Formula & Case & Theory & Remark & Minimum bond length from adsorbed-species nitrogen to surface rhodium [Å] \\
\hline
atomic N on NH-precovered Rh(211) (9.4 NH/nm²) & slab area 1.07 × 10⁻¹⁴ cm² per cell & rev-vdW-DF2 & the layer rearranges into a higher form than its reference, and a lower one may exist & 1.85 \\